Calculations on GePN3 in Cc (temperature: 300) with Boltzmann equation in r²SCAN yield a r2SCAN direction-averaged lattice thermal conductivity κL at 300 K of 51.6 W m-1 K-1, a lowest directional κL at 300 K (r2SCAN, phonon BTE) of 43.23 W m-1 K-1, a ratio of maximum to minimum directional lattice thermal conductivity at 300 K from the Boltzmann transport equation with the r2SCAN functional of 1.38, a mean fractional phonon linewidth at T = 300 K from r²SCAN Boltzmann transport calculations of 0.53 % and a proportion of κL due to wave-like phonon tunnelling at 300 K (Boltzmann equation, r2SCAN) of 0.18 %.